Computed values

Within r2SCAN+rVV10, Ag2CdSi2P4 (space group I-4) is found to have a ΔE_f of 0.00 eV/atom.
Within r²SCAN, Ac2CuO4 (space group I4/mmm) is found to have a ΔE_f of -2.83 eV/atom.
NdY2Ta3O12 (space group C2/c) was studied in r²SCAN, where its optical dielectric constant equals 4.30, its frequency of the lowest Γ-point optical mode equals 82 cm-1 and its maximum phonon frequency ω_max at Γ (with NAC) equals 827 cm-1.
Within HSE06+D3, NaCuMgSnS4 (space group I-4) is found to have a ΔE_f of -0.89 eV/atom.
PmCo2Si2 (space group I4/mmm, No. 139) was studied in r²SCAN (remark: 4f moments left out), where its net spin moment equals 0.00 μB per atom.
Within r²SCAN, a Li4SrMg4(211) slab (space group I4/mmm, No. 139) is found to have a surface energy of 0.53 J m⁻².
A neutral O vacancy in Sn3Ta7O20 (space group Cc) (O-rich) was studied in r²SCAN, where its formation energy equals 5.03 eV.
Within GGA-PBEsol, the (110) surface of Si2ON2 (space group Cmc21) is found to have a VBM depth below vacuum of 6.76 eV.